Simulation summary

LAK ΔSCF on r2SCAN geometries gives an O atom (of a hydroxyl; neighbours In at 2.12 Å (which has 6 O), In at 2.14 Å (6 O); H at 0.980 Å; 0.98 Å from the defect) at interstitial H (charge +1; as a hydroxyl; nearest metals Ga at 2.5 Å, Ga at 2.5 Å, In at 2.7 Å, In at 2.7 Å and In at 3.0 Å) in InGaZnO4 quenched into the amorphous state at 3 K ps⁻¹ (remark: a learned potential made the glass; without the cell's charged background, about 0.2 eV higher per unit of positive charge) a core-level O 1s binding-energy shift (relative to its element's mean in the defect-free film) of 1.45 eV.